Calculated properties

crystal, space group, case, functional, average ¹⁷O isotropic shielding [ppm], spread of ¹⁷O σ_iso over crystallographic sites [ppm]
RbSbO₃, "R3̄, no. 148", element: O, r2SCAN-L, 21, 0